## YBr3 (C2/m)
r2SCAN+rVV10 results
remark: without LO-TO splitting
highest zone-center phonon frequency: 221 cm-1

## ordered PtSi0.75Ge0.25 (Pm), -3% uniaxial strain along [001], other dimensions held
DFT-PBEsol results
remark: without LO-TO splitting
highest zone-center phonon frequency: 413 cm-1